Relaxed structures from a DFT study of randomly placed Re atoms on Al sites in RuAl (Pm-3m); 11.8 per 100 lattice sites, or 24% of the Al sites

They can include metastable forms, forms that only their symmetry keeps from distorting, and reference structures, such as a clean host or a free molecule. Many lattices were held, and may come from another functional. Learned potentials proposed many of the starting structures, and made any amorphous part.

A periodic cell (81 Al, 25 Re and 106 Ru atoms), relaxed in PBEsol with the lattice free:
212
Lattice="0.0024 -11.9653 5.9878 3.0018 -5.987 -11.983 14.9841 2.9877 2.9925" pbc="T T T"
Ru 3.008 -5.975 -11.96
Al 4.512 -7.428 -10.497
Ru 2.998 -9.008 -9.006
Ru 6.033 -8.973 -9.032
Ru 6 -5.973 -9
Ru 9.004 -5.986 -9.032
Ru 12.016 -5.978 -9.039
Ru 2.998 -5.979 -8.947
Al 4.541 -10.51 -7.554
Re 4.575 -7.565 -7.646
Al 4.51 -4.46 -7.567
Al 10.534 -4.499 -7.562
Al 4.534 -13.497 -7.512
Al 7.484 -10.498 -7.512
Al 7.548 -7.476 -7.546
Al 10.503 -7.494 -7.511
Al 13.41 -7.452 -7.487
Al 7.471 -4.505 -7.534
Al 16.479 -4.463 -7.466
Al 13.46 -4.466 -7.447
Ru 14.939 -8.965 -6.091
Ru 3.135 -6.079 -6.073
Ru 9.005 -3.069 -6.058
Ru 6.003 -14.961 -5.978
Ru 2.992 -14.948 -5.978
Ru 9.007 -11.98 -5.99
Ru 3.052 -11.907 -5.974
Ru 5.997 -11.923 -5.963
Ru 3.023 -8.974 -6.031
Ru 8.969 -8.961 -6.016
Ru 12.002 -9.044 -6.001
Ru 5.999 -8.928 -6.008
Ru 5.954 -5.982 -6.026
Ru 8.987 -5.955 -6.043
Ru 11.939 -5.989 -6.042
Ru 15 -6.03 -6.035
Ru 3.059 -2.991 -6.013
Ru 5.962 -3.034 -5.982
Ru 11.927 -2.98 -5.987
Ru 11.99 -11.982 -5.946
Ru 14.981 -2.997 -5.942
Al 13.418 -7.408 -4.566
Re 1.546 -4.625 -4.607
Al 4.507 -16.413 -4.468
Al 7.508 -16.426 -4.518
Al 10.505 -16.434 -4.49
Al 4.531 -13.496 -4.513
Al 7.46 -13.469 -4.501
Re 10.469 -13.479 -4.469
Al 13.501 -13.503 -4.509
Al 7.549 -10.451 -4.506
Al 10.486 -10.454 -4.5
Re 13.645 -10.459 -4.473
Re 16.44 -7.622 -4.533
Al 4.534 -7.505 -4.468
Al 10.513 -7.486 -4.51
Re 7.538 -7.355 -4.501
Re 7.522 -4.513 -4.481
Al 10.527 -4.527 -4.484
Al 13.416 -4.539 -4.541
Al 16.446 -4.538 -4.546
Re 10.448 -1.541 -4.466
Al 13.442 -1.491 -4.51
Re 4.583 -10.441 -4.447
Re 16.382 -10.395 -4.403
Re 4.408 -4.527 -4.435
Re 16.454 -1.546 -4.359
Ru 14.999 -14.969 -2.988
Ru 2.956 -14.928 -2.978
Ru 5.996 -14.93 -2.964
Ru 8.995 -14.942 -3.004
Ru 11.997 -14.934 -3.02
Ru 3.018 -11.982 -3.049
Ru 12.017 -11.951 -3.017
Ru 6.011 -11.938 -2.969
Ru 9.008 -11.946 -2.984
Ru 3.019 -8.973 -3.045
Ru 12.021 -9.007 -3.011
Ru 6.043 -8.943 -3.024
Ru 9.003 -8.943 -3.004
Ru 8.997 -5.968 -2.971
Ru 11.974 -6.007 -2.999
Ru 15.015 -5.987 -3.023
Ru 14.88 -3.063 -3.019
Ru 2.968 -2.98 -3.016
Ru 6.002 -2.988 -2.974
Ru 11.974 -3.002 -2.985
Ru 14.939 -12.049 -2.946
Ru 14.865 -8.839 -2.929
Ru 3.011 -6.069 -2.941
Ru 5.979 -6.009 -2.948
Ru 9.019 -3.072 -2.918
Re 16.424 -10.439 -1.66
Al 7.533 -13.476 -1.498
Al 10.512 -13.454 -1.518
Al 16.494 -13.492 -1.465
Re 4.513 -13.384 -1.533
Al 1.484 -10.47 -1.485
Al 7.5 -10.433 -1.479
Re 10.526 -10.395 -1.475
Al 1.483 -7.557 -1.475
Al 10.518 -7.458 -1.462
Al 16.491 -7.419 -1.477
Al 1.476 -4.487 -1.514
Re 16.459 -4.41 -1.536
Al 7.524 -1.496 -1.469
Al 10.525 -1.494 -1.466
Al 13.461 -1.494 -1.468
Al 1.476 -1.443 -1.521
Re 4.426 -1.398 -1.479
Al 13.452 -13.491 -1.434
Al 13.477 -10.485 -1.44
Al 4.512 -10.443 -1.445
Al 4.51 -7.565 -1.425
Al 7.534 -7.5 -1.422
Al 13.43 -7.405 -1.434
Re 4.456 -4.5 -1.448
Al 7.501 -4.521 -1.426
Al 10.554 -4.526 -1.434
Al 13.433 -4.533 -1.438
Ru 15.011 -8.964 -0.058
Ru 3.033 -12.014 -0.033
Ru 6.058 -12.036 0.022
Ru 9.012 -11.979 -0.012
Ru 11.954 -11.971 -0.001
Ru 15.012 -11.98 0.004
Ru 2.995 -9.012 -0.027
Ru 6.03 -8.997 0.014
Ru 9.035 -9.009 0.013
Ru 12.009 -8.984 -0.003
Ru 2.972 -5.973 -0.048
Ru 5.961 -5.977 -0.02
Ru 8.986 -6.005 0.013
Ru 12 -5.996 0.043
Ru 15.016 -5.954 -0.024
Ru 2.983 -2.987 -0.029
Ru 5.969 -2.966 -0.025
Ru 8.985 -2.963 0.012
Ru 14.984 -2.971 0.027
Ru 3.012 0.002 0.005
Ru 6.006 0.001 -0.032
Ru 8.989 0.046 -0.03
Ru 12.003 0.025 0.026
Ru 15.012 -0.045 -0.007
Ru 12.012 -2.959 0.053
Re 7.615 -13.572 1.497
Al 4.521 -13.457 1.497
Al 1.476 -13.447 1.463
Al 4.503 -10.473 1.474
Al 7.514 -10.456 1.483
Al 10.519 -10.464 1.527
Al 13.482 -10.45 1.497
Al 16.431 -10.457 1.479
Al 1.478 -10.439 1.463
Al 1.522 -7.562 1.532
Al 4.455 -7.507 1.465
Al 7.493 -7.487 1.513
Al 10.527 -7.471 1.495
Al 1.533 -4.524 1.513
Al 4.507 -4.535 1.491
Al 7.497 -4.523 1.47
Al 10.475 -4.53 1.458
Al 13.465 -4.519 1.517
Al 4.497 -1.481 1.489
Re 7.56 -1.474 1.518
Al 10.51 -1.479 1.469
Al 10.468 1.54 1.461
Re 13.485 1.551 1.484
Al 13.497 -7.469 1.551
Re 13.466 -1.476 1.634
Ru 3.014 -12 2.968
Ru 6.039 -12.018 2.999
Ru 8.976 -11.973 3.015
Ru 11.973 -11.994 2.985
Ru 14.975 -11.997 3.012
Ru 3.009 -9.02 2.977
Ru 5.991 -9 2.999
Ru 8.992 -8.989 2.996
Ru 11.991 -8.972 2.993
Ru 15.008 -8.998 2.981
Ru 2.995 -5.992 2.973
Ru 5.982 -6 2.989
Ru 8.967 -5.985 3.018
Ru 11.97 -5.956 3.026
Ru 14.976 -5.971 2.991
Ru 6.014 -3.003 2.953
Ru 8.994 -3.002 2.983
Ru 11.905 -3.004 3.023
Ru 15.029 -3.018 3
Ru 11.934 0.072 3.019
Ru 15.043 0.056 3.028
Re 13.482 -1.509 4.297
Al 10.49 -7.483 4.448
Re 7.482 -4.526 4.442
Al 1.507 -10.453 4.465
Al 4.457 -10.437 4.466
Re 7.487 -10.378 4.452
Al 10.546 -10.442 4.469
Al 13.493 -10.443 4.483
Al 4.463 -7.49 4.468
Al 7.48 -7.472 4.466
Al 13.518 -7.49 4.46
Al 10.46 -4.567 4.494
Al 13.497 -4.542 4.495
Ru 6.007 -8.973 5.991
Ru 8.981 -8.953 5.973
Ru 11.997 -8.961 5.999
Ru 14.988 -8.993 5.997
Ru 11.982 -6.007 6.005
Ru 14.94 -5.968 6.04
Ru 14.965 -3.012 5.955
Al 13.512 -7.471 7.484

A periodic cell (81 Al, 25 Re and 106 Ru atoms), relaxed in PBEsol with the lattice free:
212
Lattice="-2.9969 5.9891 -11.9975 2.9869 -11.9801 -5.9972 -14.9312 -2.9889 -0.0105" pbc="T T T"
Al -7.479 -4.506 -16.562
Al -13.45 -7.455 -16.537
Al -10.445 -7.505 -16.543
Al -7.482 -7.516 -16.526
Al -4.492 -7.518 -16.459
Re -4.518 -4.43 -16.503
Al -1.491 -4.447 -16.458
Ru -8.968 -3.03 -15.091
Ru -11.957 -2.93 -15.098
Ru -8.989 -8.96 -14.978
Ru -11.979 -8.92 -14.997
Ru -11.944 -5.976 -15.027
Ru -8.991 -5.957 -15.014
Ru -6.003 -5.966 -15.046
Ru -3.003 -5.966 -15.019
Ru -0.021 -5.962 -15.009
Ru -14.902 -5.93 -14.962
Ru -14.901 -2.954 -14.974
Ru -6.038 -2.968 -15.006
Ru -3.009 -2.968 -14.984
Al -13.427 -10.422 -13.481
Al -10.49 -10.445 -13.497
Al -13.458 -7.453 -13.497
Re -10.438 -7.492 -13.512
Al -7.477 -7.489 -13.499
Al -4.531 -7.494 -13.539
Re -1.428 -7.465 -13.542
Al -7.499 -4.511 -13.514
Re -4.518 -4.475 -13.478
Al -1.496 -4.464 -13.51
Re -13.318 -4.448 -13.487
Re -10.54 -4.388 -13.506
Re -10.351 -1.622 -13.456
Al -16.503 -1.544 -13.457
Al -13.387 -1.536 -13.455
Al -4.51 -1.472 -13.48
Al -1.488 -1.498 -13.454
Al -4.496 1.443 -13.471
Al -7.473 1.474 -13.499
Re -7.639 -1.541 -13.434
Ru -5.983 -5.983 -12.053
Ru -3.008 -6.018 -12.073
Ru -8.96 -8.982 -12
Ru -5.933 -9.004 -11.953
Ru -0.05 -8.975 -11.995
Ru -11.939 -8.922 -12.003
Ru -2.979 -8.944 -12.016
Ru -14.91 -5.957 -11.968
Ru -8.998 -5.965 -12.022
Ru -0.015 -5.984 -12.014
Ru -14.893 -2.981 -11.966
Ru -6.029 -2.992 -12.034
Ru -3.03 -3.03 -12.02
Ru -14.946 -0.001 -12.023
Ru -11.918 -0.032 -11.987
Ru -8.981 0.027 -11.951
Ru -6.024 -0.013 -12.006
Ru -2.999 -0.022 -11.975
Ru -14.976 3.006 -12.028
Ru -11.937 2.966 -12.001
Ru -8.913 2.994 -12.008
Ru -5.954 2.955 -11.962
Ru -3.029 3.013 -12.02
Ru -11.942 -5.97 -11.938
Ru -8.947 -3.065 -11.871
Ru -11.932 -2.976 -11.823
Al -1.573 -4.564 -10.551
Al -13.449 -10.495 -10.499
Al -10.465 -10.474 -10.512
Al -7.435 -10.494 -10.503
Al -13.437 -7.534 -10.524
Al -10.402 -7.519 -10.485
Al -7.475 -7.475 -10.52
Al -4.496 -7.467 -10.521
Al -1.46 -7.451 -10.494
Al -7.41 -4.55 -10.452
Al -4.503 -4.526 -10.473
Al -4.497 -1.486 -10.485
Al -1.53 -1.489 -10.523
Al -10.417 -1.446 -10.458
Re -13.494 -1.295 -10.502
Al -16.458 1.536 -10.534
Al -10.462 1.537 -10.471
Al -7.446 1.505 -10.456
Al -4.47 1.47 -10.463
Al -1.562 1.527 -10.545
Al -13.482 1.596 -10.512
Al -4.467 4.487 -10.497
Re -4.363 -10.485 -10.423
Al -10.458 -4.543 -10.412
Al -7.428 -1.456 -10.429
Re -13.533 -4.519 -10.335
Ru -5.971 -12.063 -9.037
Ru -11.932 -11.982 -8.995
Ru -8.928 -12.021 -9.021
Ru -11.931 -8.99 -9.005
Ru -8.929 -9.042 -8.997
Ru -5.977 -9.004 -9.013
Ru -0.027 -9.014 -9.018
Ru -2.947 -8.917 -8.951
Ru -11.979 -6.026 -9.002
Ru -8.972 -6.014 -8.993
Ru -5.978 -6.04 -9.006
Ru -3 -6.037 -9.02
Ru 0.011 -5.991 -9.016
Ru -0.087 -3.131 -9.044
Ru -8.986 -2.975 -8.983
Ru -5.96 -3 -9.019
Ru -2.945 -2.999 -9.013
Ru -11.98 -2.927 -8.958
Ru -14.978 -2.842 -9.04
Ru -14.96 0.047 -9.021
Ru -11.949 0.031 -8.98
Ru -8.968 0.022 -8.967
Ru -5.959 0.029 -8.965
Ru -2.922 0.001 -8.972
Ru -8.978 3.014 -9.008
Ru -5.945 3.037 -8.983
Ru -2.966 3.017 -8.994
Re -13.616 -4.507 -7.673
Re -4.476 -10.481 -7.601
Al -10.407 -7.541 -7.554
Al -7.42 -4.496 -7.583
Al -10.483 -13.458 -7.48
Re -10.479 -10.487 -7.529
Al -7.452 -10.507 -7.509
Al -1.46 -10.468 -7.496
Al 1.477 -10.457 -7.507
Al -13.481 -7.563 -7.541
Al -7.467 -7.498 -7.528
Al -4.524 -7.465 -7.521
Al -1.445 -7.455 -7.486
Al 1.483 -7.494 -7.537
Al -1.547 -4.586 -7.504
Al -10.44 -4.506 -7.545
Al -4.476 -4.495 -7.538
Al -7.421 -1.514 -7.535
Al -4.447 -1.506 -7.546
Re -1.434 -1.522 -7.547
Al -13.49 -1.419 -7.481
Re -10.397 -1.407 -7.535
Al -7.45 1.533 -7.514
Al -4.463 1.481 -7.508
Al -10.412 1.568 -7.465
Al -1.528 1.559 -7.438
Ru -11.992 -6.014 -6.15
Ru -11.97 -3.014 -6.107
Ru -5.932 -11.971 -6.045
Ru -2.951 -11.989 -6.027
Ru -11.966 -11.942 -6.007
Ru -8.973 -11.941 -6.024
Ru 2.918 -11.945 -6.003
Ru -5.971 -8.992 -6.034
Ru -2.997 -8.997 -6.032
Ru -0.005 -8.98 -5.97
Ru -11.939 -8.948 -6.001
Ru -8.981 -8.943 -5.993
Ru -8.959 -5.966 -6.034
Ru -5.999 -5.976 -6.011
Ru -2.999 -6.012 -6.003
Ru 0.012 -5.998 -5.976
Ru -14.901 -3 -6.002
Ru -8.972 -3.03 -6.03
Ru -5.976 -3.006 -6.007
Ru -2.932 -3.004 -6.012
Ru 0.021 -3.037 -5.966
Ru -14.941 0.036 -6.007
Ru -11.92 0.002 -6.014
Ru -8.909 -0.018 -5.972
Ru -5.965 -0.028 -5.999
Ru -2.969 -0.004 -5.987
Ru -0.022 -11.957 -5.946
Al -7.47 -10.51 -4.58
Al -4.498 -7.461 -4.555
Al -10.48 -10.472 -4.537
Al -13.432 -7.504 -4.48
Al -1.5 -7.485 -4.492
Al 1.521 -7.476 -4.48
Al -7.451 -7.448 -4.548
Re -10.525 -7.329 -4.53
Re -10.581 -4.582 -4.51
Re -1.502 -4.603 -4.501
Re -13.319 -4.523 -4.503
Re -7.462 -4.481 -4.545
Al -4.483 -4.508 -4.543
Re -10.469 -1.56 -4.535
Al -13.444 -1.456 -4.523
Al -7.438 -1.529 -4.51
Al -4.447 -1.538 -4.548
Al -1.49 -1.495 -4.517
Re -4.605 1.516 -4.492
Al -1.501 1.516 -4.515
Ru -8.93 -5.994 -2.958
Ru -6.01 -5.975 -3.017
Ru -3.042 -6.014 -2.996
Ru 0.002 -5.998 -2.997
Ru -14.929 -3.013 -3.047
Ru -11.954 -2.972 -2.99
Ru -8.973 -3.03 -3.034
Ru -5.953 -3.012 -3.009
Ru -2.961 -3.038 -3.033
Ru 0.001 -2.993 -3.019
Ru -3.004 0 -3.025
Ru -11.983 -6.006 -2.87
Ru -5.927 -0.099 -2.938
Al -10.429 -4.457 -1.47
Al -7.431 -4.468 -1.472
Al -13.507 -4.428 -1.459
Al -7.483 -1.559 -1.472
Re -1.518 -1.499 -1.491
Al -10.446 -1.503 -1.439
Re -4.353 -1.547 -1.438

A periodic cell (81 Al, 25 Re and 106 Ru atoms), relaxed in PBEsol with the lattice free:
212
Lattice="0.0014 -6.0062 11.9685 -8.9682 9.0089 5.9831 -11.9481 -9.0009 -2.9893" pbc="T T T"
Al -10.449 -7.543 -1.512
Ru -11.993 -9.015 -0.022
Ru -12.004 -6.105 0.031
Ru -14.952 -5.971 0.01
Ru -8.963 -6.014 0.004
Ru -8.973 -2.96 0.006
Ru -5.986 -2.974 -0.016
Al -13.496 -7.599 1.449
Re -10.456 -4.477 1.385
Re -4.42 1.483 1.414
Al -10.439 -7.594 1.47
Al -7.438 -4.466 1.456
Al -4.522 -4.49 1.468
Al -16.466 -4.438 1.483
Al -13.463 -4.406 1.469
Al -7.455 -1.517 1.527
Al -4.514 -1.542 1.508
Al -13.473 -1.431 1.512
Al -10.413 -1.443 1.53
Re -1.631 1.453 1.458
Al -1.505 -1.521 1.553
Ru -12.031 -6.003 2.838
Ru -14.908 -5.978 2.928
Ru -8.933 -6.04 2.894
Ru -2.997 -3.034 2.947
Ru -17.95 0.006 2.935
Ru -11.959 -11.959 3.019
Ru -11.977 -9.024 2.971
Ru -8.988 -8.971 3.015
Ru -6 -5.991 2.983
Ru -17.959 -3.01 3.015
Ru -14.959 -2.997 3
Ru -11.939 -3.014 2.972
Ru -8.97 -3.033 2.983
Ru -6.009 -3.009 3.028
Ru -14.956 0.007 2.986
Ru -11.961 0.001 3.024
Ru -8.933 -0.005 3.011
Ru -5.945 -0.021 2.991
Ru -3.047 -0.047 2.998
Ru -8.953 2.96 2.98
Ru -5.968 3.015 2.995
Re -10.461 -4.634 4.429
Al -1.507 -1.561 4.446
Al -13.48 -10.471 4.485
Al -10.445 -10.448 4.501
Re -13.368 -7.48 4.48
Al -7.465 -7.533 4.481
Re -10.544 -7.394 4.473
Re -7.444 -4.56 4.481
Re -16.412 -4.473 4.484
Al -13.442 -4.481 4.468
Al -4.471 -4.499 4.498
Al -4.512 -1.576 4.535
Al -16.436 -1.478 4.5
Al -13.445 -1.519 4.497
Al -10.461 -1.519 4.485
Al -7.48 -1.512 4.515
Al -19.379 -1.442 4.532
Al -16.476 1.468 4.474
Re -13.523 1.471 4.463
Al -10.445 1.458 4.491
Al -7.426 1.462 4.469
Al -4.508 1.499 4.477
Al -13.466 4.508 4.512
Re -7.605 4.527 4.508
Re -10.356 4.501 4.607
Ru -11.963 -11.954 5.977
Ru -14.919 -8.975 5.978
Ru -11.962 -8.981 6.013
Ru -8.985 -8.954 5.977
Ru -14.909 -5.976 5.999
Ru -8.949 -6.008 6.002
Ru -6.001 -6.002 5.998
Ru -17.927 -3.034 6.005
Ru -14.95 -3.015 5.988
Ru -11.922 -3.029 5.98
Ru -8.988 -3.043 5.975
Ru -6.021 -3.023 6.002
Ru -2.986 -2.997 5.998
Ru -17.911 -0.006 5.976
Ru -14.909 -0.018 5.968
Ru -11.959 -0.017 6.004
Ru -8.959 -0.021 6.026
Ru -5.937 0.018 5.991
Ru -2.985 0.005 5.958
Ru -8.906 2.904 6.039
Ru -14.953 2.977 5.963
Ru -11.963 2.958 5.966
Ru -5.981 3.019 5.98
Ru -11.954 6.033 5.958
Ru -8.907 6.116 6.028
Ru -12 -5.952 6.061
Re -10.452 -1.493 7.449
Re -4.382 1.506 7.449
Re -10.443 4.508 7.368
Al -13.424 -10.47 7.497
Al -10.42 -10.49 7.494
Al -16.43 -7.517 7.47
Al -13.471 -7.506 7.526
Al -10.418 -7.506 7.495
Al -7.463 -7.521 7.503
Al -4.477 -7.496 7.501
Al -16.436 -4.473 7.505
Al -10.442 -4.485 7.53
Al -7.45 -4.484 7.526
Al -4.479 -4.479 7.49
Al -1.535 -4.486 7.478
Al -13.459 -4.427 7.529
Al -19.394 -1.48 7.471
Al -16.432 -1.473 7.471
Al -13.46 -1.503 7.5
Al -7.429 -1.489 7.465
Al -4.469 -1.52 7.49
Al -16.397 1.436 7.463
Al -13.461 1.472 7.488
Al -10.481 1.482 7.482
Al -7.416 1.469 7.511
Al -7.453 4.495 7.505
Ru -11.951 -12.057 8.949
Ru -14.964 -5.985 8.95
Ru -11.949 3.007 8.933
Ru -8.998 -12.011 8.98
Ru -14.91 -9.021 8.984
Ru -11.936 -8.978 8.972
Ru -8.986 -9.02 9.022
Ru -5.973 -9.023 8.963
Ru -17.904 -6.018 8.991
Ru -11.97 -5.982 8.968
Ru -8.954 -5.97 8.955
Ru -5.945 -5.978 9.011
Ru -2.983 -6.005 9.005
Ru -14.945 -2.993 9.011
Ru -11.941 -2.975 9.003
Ru -5.97 -2.985 9.041
Ru -2.988 -2.989 9.038
Ru -17.897 -2.946 9
Ru -8.955 -2.935 8.982
Ru -14.911 0.01 8.975
Ru -11.91 0 8.993
Ru -8.953 0.013 9.009
Ru -5.958 0.016 8.967
Ru -8.954 3.001 8.992
Ru -5.969 3.008 8.992
Ru -8.945 5.963 8.969
Al -4.505 -7.559 10.397
Al -13.481 -7.46 10.44
Al -10.436 -7.456 10.438
Al -7.492 -7.493 10.422
Al -1.494 -4.517 10.437
Re -13.312 -10.468 10.514
Al -7.474 -10.498 10.478
Al -16.375 -7.532 10.467
Re -19.413 -4.463 10.482
Al -16.428 -4.494 10.458
Re -13.461 -4.526 10.476
Al -10.425 -4.512 10.476
Al -7.476 -4.515 10.468
Re -4.45 -4.508 10.522
Al -13.463 -1.486 10.473
Al -10.47 -1.506 10.507
Re -7.482 -1.466 10.497
Al -16.398 -1.413 10.474
Al -4.477 -1.445 10.463
Al -13.494 1.507 10.491
Al -7.446 1.509 10.497
Re -10.53 1.554 10.461
Al -10.483 4.531 10.468
Re -10.545 -10.506 10.558
Re -7.469 4.527 10.627
Ru -5.971 -6.052 11.948
Ru -2.981 -6.117 11.932
Ru -17.885 -6.018 11.923
Ru -0.033 -5.989 11.935
Ru -17.88 -2.956 11.949
Ru -14.896 -8.992 11.956
Ru -11.963 -8.879 12.005
Ru -14.949 -5.973 11.96
Ru -11.946 -5.998 11.961
Ru -8.913 -5.992 11.994
Ru -14.949 -2.989 11.994
Ru -11.961 -3.004 11.98
Ru -8.926 -2.995 11.995
Ru -5.973 -2.96 11.977
Ru -2.964 -2.919 11.963
Ru -14.926 0.001 12.002
Ru -11.957 -0.013 11.973
Ru -8.983 0.029 11.962
Ru -5.985 -0.001 11.965
Ru -11.963 2.991 11.961
Ru -8.992 2.983 11.987
Re -19.393 -4.511 13.305
Al -7.446 1.498 13.448
Al -16.451 -7.532 13.48
Re -7.388 -4.556 13.463
Al -16.438 -4.504 13.47
Al -13.431 -4.52 13.463
Al -10.476 -4.531 13.47
Re -13.484 -1.505 13.478
Al -10.443 -1.509 13.474
Al -7.465 -1.475 13.504
Al -4.485 -1.452 13.488
Al -16.474 -1.449 13.499
Al -10.531 1.482 13.46
Ru -8.982 0.028 14.932
Ru -8.986 2.979 14.911
Ru -14.937 -3.009 14.955
Ru -11.931 -2.995 15
Ru -11.937 -0.061 14.967
Ru -6.002 0.008 14.979
Al -10.448 1.47 16.419
Al -7.45 1.535 16.404

A periodic cell (81 Al, 25 Re and 106 Ru atoms), relaxed in PBEsol with the lattice free:
212
Lattice="0.0043 -6.003 11.9731 -8.9629 9.0109 5.9866 -11.9397 -8.9991 -2.9948" pbc="T T T"
Re -13.535 -7.479 -1.505
Al -10.441 -7.54 -1.499
Ru -11.988 -9.007 -0.026
Ru -14.959 -5.956 0.038
Ru -8.988 -5.986 0.023
Ru -9.005 -2.996 0.022
Ru -5.969 -2.966 -0.028
Ru -11.962 -6.055 0.069
Al -13.466 -7.595 1.447
Al -7.416 -4.448 1.435
Al -10.458 -7.603 1.454
Al -4.519 -4.481 1.47
Al -16.473 -4.406 1.489
Al -13.432 -4.381 1.47
Al -7.43 -1.502 1.479
Al -4.507 -1.535 1.505
Al -1.517 -1.495 1.544
Al -13.457 -1.444 1.492
Al -10.432 -1.436 1.49
Re -4.4 1.498 1.469
Re -10.398 -4.502 1.651
Ru -8.863 -6.117 2.866
Ru -12.04 -6.021 2.887
Ru -14.89 -5.944 2.892
Ru -2.99 -3.024 2.944
Ru -17.935 0.015 2.939
Ru -11.944 -11.966 3.015
Ru -11.968 -8.988 2.996
Ru -8.971 -8.963 3.015
Ru -6.002 -5.978 2.983
Ru -17.946 -3.002 3.024
Ru -14.942 -2.992 3.011
Ru -11.935 -2.971 2.991
Ru -6.015 -3.002 3.023
Ru -8.929 -2.932 2.972
Ru -14.945 0.012 2.988
Ru -11.951 0.007 3.02
Ru -8.922 -0.004 3.002
Ru -5.938 -0.013 2.986
Ru -3.04 -0.036 3.007
Ru -8.948 2.969 2.979
Ru -5.968 3.023 2.999
Re -10.367 -4.606 4.384
Al -13.455 -10.467 4.475
Al -10.447 -10.444 4.495
Re -13.555 -7.493 4.494
Al -7.413 -7.547 4.51
Re -10.481 -7.371 4.46
Re -7.565 -4.554 4.455
Re -16.384 -4.534 4.49
Al -13.413 -4.466 4.481
Al -4.493 -4.495 4.493
Al -4.523 -1.586 4.528
Al -1.491 -1.555 4.456
Al -16.421 -1.483 4.506
Al -13.442 -1.507 4.512
Al -10.455 -1.493 4.503
Al -7.443 -1.489 4.545
Al -19.363 -1.435 4.537
Al -16.475 1.485 4.492
Re -13.511 1.476 4.454
Al -10.433 1.465 4.49
Al -7.425 1.464 4.473
Al -4.517 1.5 4.499
Al -13.45 4.517 4.507
Re -7.603 4.543 4.513
Re -10.347 4.51 4.606
Ru -2.994 -0.014 5.944
Ru -11.954 -11.965 5.969
Ru -14.921 -9.007 6
Ru -11.958 -8.957 5.979
Ru -8.977 -8.954 5.972
Ru -11.977 -5.969 6.004
Ru -8.941 -6.028 6.026
Ru -6.005 -5.992 5.991
Ru -17.914 -3.028 6.009
Ru -14.936 -3.016 5.992
Ru -11.897 -3.013 5.976
Ru -8.977 -3.019 5.989
Ru -6.019 -3.03 5.999
Ru -2.98 -2.996 5.995
Ru -17.9 -0.002 5.983
Ru -14.895 -0.01 5.967
Ru -11.95 0.004 6.006
Ru -8.951 -0.005 6.03
Ru -5.924 0.031 5.997
Ru -8.898 2.915 6.041
Ru -14.933 2.989 5.956
Ru -11.954 2.971 5.965
Ru -5.989 3.029 5.976
Ru -11.942 6.043 5.961
Ru -8.907 6.122 6.037
Ru -14.885 -5.949 6.058
Al -16.352 1.426 7.433
Re -10.435 4.52 7.373
Al -13.4 -10.473 7.486
Al -10.423 -10.478 7.467
Al -16.424 -7.525 7.471
Al -13.431 -7.512 7.521
Al -10.438 -7.516 7.495
Al -7.448 -7.532 7.5
Al -4.48 -7.495 7.484
Al -16.434 -4.453 7.519
Al -10.453 -4.501 7.508
Al -7.442 -4.484 7.516
Al -4.484 -4.481 7.462
Al -1.526 -4.49 7.471
Al -13.413 -4.424 7.524
Al -19.391 -1.468 7.482
Al -16.417 -1.474 7.471
Al -13.448 -1.503 7.494
Re -10.456 -1.485 7.455
Al -7.417 -1.478 7.459
Al -4.48 -1.515 7.478
Al -13.455 1.489 7.493
Al -10.472 1.495 7.483
Al -7.397 1.472 7.516
Re -4.35 1.561 7.468
Al -7.441 4.507 7.514
Ru -11.928 -12.068 8.926
Ru -14.941 -5.994 8.949
Ru -8.949 -5.981 8.949
Ru -11.939 3.017 8.935
Ru -8.99 -12.007 8.977
Ru -14.894 -9.029 8.976
Ru -11.933 -8.99 8.975
Ru -8.987 -9.024 9.021
Ru -5.969 -9.015 8.966
Ru -17.889 -6.02 8.991
Ru -11.96 -5.99 8.975
Ru -5.946 -5.986 9.009
Ru -2.98 -6.008 8.99
Ru -14.926 -2.995 9.011
Ru -11.928 -2.975 9.001
Ru -5.973 -2.989 9.033
Ru -2.987 -2.988 9.022
Ru -17.886 -2.94 9.009
Ru -8.951 -2.935 8.97
Ru -14.891 0.005 8.977
Ru -11.9 0.007 8.991
Ru -8.945 0.018 9.009
Ru -5.95 0.014 8.972
Ru -8.946 3.008 8.996
Ru -5.97 3.011 9.012
Ru -8.941 5.973 8.973
Al -4.491 -7.548 10.407
Re -4.453 -4.516 10.441
Al -1.492 -4.524 10.438
Re -13.336 -10.526 10.489
Re -10.541 -10.52 10.512
Al -7.474 -10.49 10.491
Al -16.357 -7.535 10.46
Al -13.447 -7.491 10.464
Al -10.433 -7.466 10.457
Al -7.499 -7.503 10.451
Re -19.393 -4.471 10.489
Al -16.414 -4.494 10.457
Re -13.462 -4.536 10.472
Al -10.418 -4.512 10.469
Al -7.479 -4.517 10.465
Al -13.445 -1.488 10.475
Al -10.462 -1.505 10.505
Re -7.476 -1.466 10.491
Al -4.494 -1.456 10.474
Al -16.381 -1.417 10.475
Al -13.489 1.52 10.495
Al -7.442 1.505 10.5
Re -10.523 1.556 10.461
Al -10.476 4.536 10.47
Re -7.459 4.534 10.627
Ru -2.989 -6.063 11.945
Ru -17.867 -6.025 11.925
Ru -0.03 -5.978 11.95
Ru -2.989 -2.941 11.941
Ru -14.891 -8.997 11.953
Ru -11.924 -8.952 12.01
Ru -14.939 -5.977 11.961
Ru -11.941 -5.996 11.957
Ru -8.908 -5.984 11.99
Ru -5.946 -6.014 11.951
Ru -17.87 -2.954 11.952
Ru -14.938 -2.989 11.996
Ru -11.953 -3.004 11.978
Ru -8.919 -2.993 11.99
Ru -5.96 -2.981 11.975
Ru -14.909 -0.01 12.006
Ru -11.949 -0.012 11.971
Ru -8.975 0.027 11.961
Ru -5.983 -0.006 11.97
Ru -11.952 2.993 11.959
Ru -8.981 2.984 11.986
Re -19.373 -4.518 13.307
Al -7.443 1.499 13.449
Al -16.434 -7.533 13.491
Al -16.424 -4.502 13.47
Al -13.421 -4.517 13.461
Al -10.468 -4.526 13.464
Re -7.395 -4.549 13.478
Re -13.469 -1.506 13.492
Al -10.436 -1.503 13.469
Al -7.459 -1.476 13.5
Al -16.461 -1.444 13.502
Al -4.484 -1.447 13.486
Al -10.519 1.482 13.452
Ru -8.979 0.037 14.937
Ru -8.983 2.977 14.916
Ru -14.929 -3.001 14.959
Ru -11.918 -2.988 15.001
Ru -11.926 -0.049 14.969
Ru -6.004 0.015 14.982
Al -10.447 1.486 16.44
Al -7.444 1.54 16.423
